First-principles data

Crystal  Space group  Theory  Result
CsNbO2F2  Pc, no. 7  GGA-PBEsol  largest squared coupling factor of the thickness-shear mode 81.7 %; maximum e31,f 6.28 C/m²; maximum piezoelectric energy-harvesting FOM (e31,f)²/(ε_0ε_r) 68.6 GPa
Na5Ba4SrMg5Ga5Se20  I-4, no. 82  r2SCAN meta-GGA  largest squared coupling factor of the thickness-shear mode 14.8 %; maximum e31,f 1.01 C/m²; maximum piezoelectric energy-harvesting FOM (e31,f)²/(ε_0ε_r) 9.1 GPa
cubic boron nitride  -  DFT-LDA  largest squared coupling factor of the thickness-shear mode 1.8 %; maximum e31,f 0.72 C/m²; maximum piezoelectric energy-harvesting FOM (e31,f)²/(ε_0ε_r) 8.7 GPa; clamped piezoelectric film sensing FoM 12.1 GV/m
Cs5Ta2Nb3O10F10  Pc  r2SCAN meta-GGA  largest squared coupling factor of the thickness-shear mode 86.0 %; maximum e31,f 8.91 C/m²; maximum piezoelectric energy-harvesting FOM (e31,f)²/(ε_0ε_r) 87.4 GPa
Zn16Zr15TiN32  Pm, no. 6  r2SCAN meta-GGA  largest squared coupling factor of the thickness-shear mode 25.8 %; maximum e31,f 2.15 C/m²; maximum piezoelectric energy-harvesting FOM (e31,f)²/(ε_0ε_r) 26.8 GPa
Hf2ZrGeO8  I-42m  r2SCAN meta-GGA  largest squared coupling factor of the thickness-shear mode 78.8 %